First-principles data

Co3O2F4 [P2_1/c], start: HSE06; G₀W₀@HSE06; G0W0 quasiparticle band gap with an HSE06 starting point: 2.63 eV; smallest direct QP gap between same-spin bands from one-shot GW on HSE06: 2.68 eV; splitting between majority- and minority-spin conduction band edges in HSE06-based G0W0: 0.00 eV; energy separation between spin-up and spin-down valence band maxima from one-shot GW on HSE06: 0.00 eV
Ag2NiMnO4 [P2/m], start: HSE06; G₀W₀@HSE06; G0W0 quasiparticle band gap with an HSE06 starting point: 1.82 eV; smallest direct QP gap between same-spin bands from one-shot GW on HSE06: 1.83 eV; splitting between majority- and minority-spin conduction band edges in HSE06-based G0W0: 0.00 eV; energy separation between spin-up and spin-down valence band maxima from one-shot GW on HSE06: 0.00 eV